Computed values

With HSE06, we obtain for a neutral S vacancy (next to 1 Cu, 1 Ga and 2 Mn) in CuMnGaS3 (space group P1) (36-atom cell, from the pure elements) (remark: doubtful: it includes the strain energy of another functional's geometry) a formation energy of 2.7 eV. Calculations on MgCd4O5(001) surface (space group I4/m, No. 87) (9.2 Å thick) with r2SCAN yield a calculated smallest direct gap of 1.059 eV. With HISS, we obtain for TaNiGa(10-10) surface (space group P-62m, No. 189) (5.4 Å thick) a calculated band gap of 0.0 eV. With mBEEF, we obtain for NiSnSb(100) surface (space group Pmn2_1, No. 31) (10.3 Å thick) (remark: doubtful: it includes the strain energy of another functional's geometry) a surface energy of 0.9 J/m2. Calculations on YbAu2Si2(100) surface (space group I4/mmm, No. 139) (8.5 Å thick) with MACE-MPA-0 (machine-learned potential) yield a surface energy of 0.9 J/m2. Calculations on Fe6Co3Pt2Ni (space group P4mm, No. 99) with r2SCAN (remark: doubtful: it relaxed to a cell whose proportions differ from the given one's by over 8%) yield a formation energy of -0.2 eV/atom. With PET-OMat-S+D3(BJ) (machine-learned potential), we obtain for a neutral Cd-on-Sn antisite (site 2 of 2) in CdSnSe2 (space group P-1) (24-atom cell, from the pure elements) a formation energy of -0.1 eV. Calculations on VZnGa2(100) surface (space group I-4m2, No. 119) (9.1 Å thick) with LDA yield a work function of 4.3 eV. With r2SCAN, we obtain for the (110) surface of Nb5Mo3 (space group P4/mmm) (11.3 Å film) a density of states within about 0.2 eV of the Fermi level of 0.907 states/eV per atom. Calculations on Bi substituting for W in Cr2Ti2WC5 (space group R-3m) (1 in 4) with r2SCAN yield a lattice constant a of 3.077 Å, a lattice constant c of 36.41 Å, a mean distance from the doped site to its 6 nearest neighbours of 2.299 Å and a change in volume per atom of 3.205 %. With HSE06, we obtain for the (010) surface of Ir2Si (space group Pnma) (4.0 Å film) (remark: doubtful: it includes the strain energy of another functional's geometry) a surface energy of 2.6 J/m2. With r2SCAN, we obtain for Se replacing Cu in T′-lanthanum cuprate (1 of 5 replaced) a lattice constant a of 4.011 Å, a lattice constant c of 12.65 Å, a mean distance from the doped site to its 4 nearest neighbours of 2.109 Å and a change in volume per atom of 1.194 %. Calculations on BaPd2Ge (space group P6_3/mmc, No. 194) with BLYP yield a density of states within about 0.2 eV of the Fermi level of 0.617 states/eV per atom. Calculations on neutral interstitial H in CuInSn (space group R-3m, No. 166) (24 atoms per supercell, pure elements as reference) with PET-OMat-S (machine-learned potential) yield a formation energy of 0.7 eV. With r²SCAN+rVV10, we obtain for Nb2Mo2S3Se5 (space group Cm) a volume of 20 Å³/atom. With MACE-MPA-0 (machine-learned potential), we obtain for RhPdAs (space group P-62m, No. 189) a bulk modulus of 185 GPa. With r²SCAN+rVV10, we obtain for Ge4SSe3 (space group Pc, No. 7) a lattice constant a of 5.877 Å, a lattice constant b of 10.91 Å and a lattice constant c of 5.874 Å. Calculations on S replacing Sb in Sr2Ti2Sb2OF2 (space group I4/mmm, No. 139) (1 of 8 replaced) with r2SCAN yield a density of states within about 0.4 eV of the Fermi level of 0.324 states/eV per atom. Calculations on HgCd3S4 (space group Amm2, No. 38) with WC yield a formation energy of -0.6 eV/atom. Calculations on neutral Na on the Ir site in NaBaIrH6 (space group F-43m, No. 216) (periodic cell with 72 atoms) with r2SCAN yield a mean outward shift of the defect site's first shell of neighbours of 0.413 Å and a largest shift of a host atom of 0.413 Å. With TM, we obtain for vanadium replacing Ag in Ag2O3 (silver(III) oxide) (space group Fdd2, No. 43) (1 of 12 replaced) (remark: doubtful: it includes the strain energy of another functional's geometry) a substitution energy of -6.9 eV. Calculations on Pt5Ag3 (space group Cm, No. 8) with MGGAC yield a density of states within about 0.4 eV of the Fermi level of 0.693 states/eV per atom. With HSE06, we obtain for HfPo (space group Fm-3m) a density of states within about 0.2 eV of the Fermi level of 0.911 states/eV per atom and a mean Fermi velocity of 6.131 10⁵ m/s. Calculations on KLiCu2Cl4(001) surface (space group I222, No. 23) (4.0 Å thick) with r2SCAN yield an electron affinity of 2.2 eV. With RPA@r²SCAN, we obtain for Zr4Ru3Rh (space group Amm2, No. 38) (remark: doubtful: the cell and its end members may not have kept one structure) an energy of mixing from ZrRh and ZrRu in the Cmcm structure of 8.862 meV/atom. With HISS+SOC, we obtain for Pb7S5Se2 (space group C2/m) a calculated widest gap near the Fermi level of 0.320 eV and a calculated gap between filled and empty levels of 0.320 eV. Calculations on N replacing C (next to 3 Si and 1 Ti) in NbTi2SiC4 (space group P3m1, No. 156) (1 of 16 replaced) with r²SCAN+SOC (remark: doubtful: it includes the strain energy of another functional's geometry) yield a substitution energy of -1.2 eV. With r2SCAN, we obtain for a neutral vacant Ca site in CaHg2 (space group P6/mmm, No. 191) (Hg-rich case, periodic cell with 36 atoms) a formation energy of 0.7 eV. With rMS-RPBEl, we obtain for InGaTe3(001) surface (space group P2_1/c, No. 14) (22.1 Å thick) an ionization potential of 5.1 eV. With rev-vdW-DF2, we obtain for ZrTiPt2Si2 (space group Pmc2_1, No. 26) a calculated band gap of 0.0 eV. Calculations on V4GaGe (space group P4/mmm, No. 123) with HSE06 (remark: doubtful: it includes the strain energy of another functional's geometry) yield a formation energy of -0.4 eV/atom. With HSEsol, we obtain for Rb2VF2Cl4 (space group C2/m, No. 12) a magnetic moment of 0.1 μB/atom.